- gaseous Cr(CO)5(PF3), name: pentacarbonyl(trifluorophosphine)chromium: ωB97M-V//ωB97X-D3(BJ) change in the cation's energy on relaxing from the neutral's geometry -0.52 eV